Computed values

Zn2In (space group Fd-3m, cubic) / r2SCAN / 400–700 nm absorption cross section per volume of a sphere in water in the small-particle limit: 1.8 μm²/μm³ / 700–1350 nm absorption cross section per volume of a sphere in water in the small-particle limit: 0.40 μm²/μm³